First-principles data

formula	case	theory	remark	result
N_O defect near the Al2O3-on-GaN(0001) interface	amorphous Al2O3 on GaN(000-1) (N face), interface no. 2, 4.6 Å from the interface into the Al2O3, site with 3 Al nearest neighbours	HSE06	one site in one model; this method missed its lab check	isotropic 14N hyperfine parameter at the most spin-polarized atom in charge state +1 20.4 MHz
O vacancy with 2 N in place of 2 O beside it near the interface of amorphous Al2O3 on amorphous InGaZnO4	6.4 Å deep in a-InGaZnO4, measured from interface 1	HSE06	one site in one model; this method missed its lab check	isotropic 14N hyperfine parameter at the most spin-polarized atom in charge state +5 18.3 MHz
N_O point defect close to the interface of amorphous Al2O3 on amorphous InGaZn4O7	2.3 Å deep in the a-Al2O3 layer measured from interface 1, bonded to 4 Al	HSE06	one site in one model; its depth differs with its charge; this method missed its lab check	isotropic 14N hyperfine parameter at the most spin-polarized atom in charge state +2 23.6 MHz
N on O's site near the interface of amorphous HfO2 on amorphous InGaZn4O7	1.9 Å into the amorphous InGaZn4O7 from interface 2, at a site bonded to 1 Ga + 1 In + 2 Zn	HSE06	one site in one model; this method missed its lab check	isotropic 14N hyperfine parameter at the most spin-polarized atom in charge state +4 46.9 MHz
an O vacancy with added N near the interface of monoclinic HfO2(001) on amorphous SiO2	0.7 Å into the monoclinic HfO2 from interface 1	HSE06	one site in one model; this method missed its lab check	isotropic 14N hyperfine parameter at the most spin-polarized atom in charge state 0 26.7 MHz
Ga on Al's site near the interface of Al2O3 on Al0.25Ga0.75N(0001)	1.2 Å into the amorphous Al2O3 from interface 2, the N face, (000-1), of Al0.25Ga0.75N against Al2O3, at a site bonded to 1 N + 4 O	HSE06	one site in one model; this method missed its lab check	isotropic 14N hyperfine parameter at the most spin-polarized atom in charge state +1 29.9 MHz
Ga vacancy point defect near the junction of GaN(0001) and Al0.5Ga0.5N lattice-coherent with it in the plane	interface 2: N-polar GaN(000-1) against Al0.5Ga0.5N, site 1.6 Å into GaN with 4 N neighbours	HSE06	one site in one model; the defect moves or rebonds away from this site; this method missed its lab check	isotropic 14N hyperfine parameter at the most spin-polarized atom in charge state +4 31.2 MHz
O vacancy with 2 N in place of 2 O beside it near the interface of amorphous HfO2 on monolayer WS2	1.1 Å deep in a-HfO2, measured from interface 1	HSE06+D3(BJ)	one site in one model; involves a charge at which two N have bonded as N2 or its anion; this method missed its lab check	isotropic 14N hyperfine parameter at the most spin-polarized atom in charge state +3 23.5 MHz
V_O–N complex (2 N in place of 2 O next to the vacancy) near the a-SiO2/a-InGaZnO4 interface in model 2	6.6 Å deep in a-InGaZnO4, measured from interface 1	HSE06	one site in one model; involves a charge at which two N have bonded as N2 or its anion; this method missed its lab check	isotropic 14N hyperfine parameter at the most spin-polarized atom in charge state +5 8.8 MHz
•N≡Ga3 dangling bond with an added F, near the interface of Si3N4 on polar-face GaN	1.1 Å into the GaN from its (000-1) nitrogen-face interface with Si3N4 (interface 2)	HSE06	one site in one model; the passivant doesn't stay bonded at the defect; the defect moves or rebonds away from this site; this method missed its lab check	isotropic 14N hyperfine parameter at the most spin-polarized atom in charge state -1 35.7 MHz
N_O-H complex near the a-HfO2/a-In2O3 interface	2.3 Å deep in a-In2O3, measured from interface 1	HSE06	one site in one model; the passivant doesn't stay bonded at the defect; this method missed its lab check	isotropic 14N hyperfine parameter at the most spin-polarized atom in charge state +3 27.6 MHz
an O vacancy with added N near the interface of HfO2 on GaN(0001)	0.8 Å into the amorphous HfO2 from interface 1, the Ga face, (0001), of GaN against HfO2	HSE06	one site in one model; this method missed its lab check	isotropic 14N hyperfine parameter at the most spin-polarized atom in charge state +2 16.9 MHz